Computed values

According to r²SCAN, PtRhNiTa [I-4m2] has a lightness in the CIE L*a*b* color space of 78, an a* coordinate in CIELAB color space of -2, a yellowness (b*) of -4 and a C* (CIELAB color) of 5.